First-principles data

Task: estimate the r2SCAN on HSE06 geometries result for F on O's site next to Ga on Al's site in theta-Al2O3 (space group C2/m) (charge 0, spin 1/2, on the Al site with 4 O at a mean 1.77 Å and the O site with 3 Al at a mean 1.83 Å, about Cs symmetry, nucleus: Al with 6 O at 1.82 to 2.02 Å, 3.25 Å from the atom with the most spin, mean of 2 alike) (remark: this charge is never the stable one).
Answer: ²⁷Al quadrupolar coupling constant -4.79 MHz and net unpaired spin inside the atomic Voronoi polyhedron 0.005 electrons

Task: estimate the DFT-HSE06 result for S on N's site next to Ti on Al's site in wurtzite AlN (space group P63mc) (charge 0, spin 1, about C3v symmetry, nucleus: Al with 4 N at 1.84 to 1.91 Å, 3.19 Å from the atom with the most spin, mean of 6 alike).
Answer: ²⁷Al quadrupolar coupling constant -4.10 MHz, asymmetry parameter of the electric-field-gradient (EFG) tensor 0.86, net unpaired spin inside the atomic Voronoi polyhedron 0.011 electrons, s-orbital spin population in the atom's PAW sphere 0.001 electrons, spin-up minus spin-down p occupation in the atom's PAW sphere 0.001 electrons and d-orbital spin population in the atom's PAW sphere 0.001 electrons